Simulation summary

gaseous CoF(iPr-amd)⁻, triplet, anion of: (N,N'-diisopropylacetamidinato)fluorocobalt by ωB97X-D3(BJ) -> Co-F distance 1.842 Å, shortest Co-N distance (center to ligand) 1.955 Å, longest Co-N distance (center to ligand) 2.633 Å, smallest F-Co-N angle 131 degrees, largest F-Co-N angle 173 degrees, N-Co-N angle 57 degrees